Calculations on SiTi in No. 65 with PBE yield a density of states within about 0.2 eV of the Fermi level of 0.547 states/eV per atom.
With PBEsol, we obtain for Mo2Co3Ni3 in P4mm (remark: doubtful: it includes the strain energy of another functional's geometry) a formation energy of 0.02 eV per atom.
With PBE+D3(BJ), we obtain for AlBNP in No. 187 (P = 2 GPa) a change in volume of -6.579 %.
Experiment gives HfO2 (phase not stated) at ambient pressure a static permittivity of 21 (approximate value). Calculations on cotunnite HfO2 in No. 62 (P = 4.5 GPa) with PBE yield a static dielectric constant of 26.1.
With PBEsol, we obtain for Al3Ga2InN6 in No. 156 (biaxial ε∥ = -0.8%, (11-20) plane) a volume of 11.4 Å³ per atom.
Calculations on BaCu2La2O6 in No. 139 with PBE+D3 yield a formation energy of -2.26 eV per atom.
Calculations on theta-Al2O3 (biaxial ε∥ = +2%, (001) plane) with rigid-ion Morse (force field) yield an energy relative to the unstrained cell of 7.993 meV/atom and a mean in-plane stress, positive in tension of 7.250 GPa.
Calculations on In6IrO8Si2 in No. 225 with PBE yield a volume of 15.3 Å³ per atom.
With PET-MAD-S 1.6 (machine-learned potential), we obtain for AgAlB4C4 in No. 10 a lowest optical phonon at the zone centre (negative if imaginary) of 47.20 cm⁻¹.
Calculations on CdHgSTe in P3m1 (-1.5% biaxial strain in the (0001) plane, other dimensions held) with SevenNet-l3i5 (machine-learned potential) yield a lowest optical phonon at the zone centre (negative if imaginary) of 23.89 cm⁻¹.
Calculations on I2NbO in No. 5 (-1% strain applied along the [001] axis) with PBE0@PBE yield a calculated smallest direct gap of 2.447 eV.
With SevenNet-l3i5 (machine-learned potential), we obtain for InGa2Al3As6 in Cm a volume of 24.7 Å³ per atom.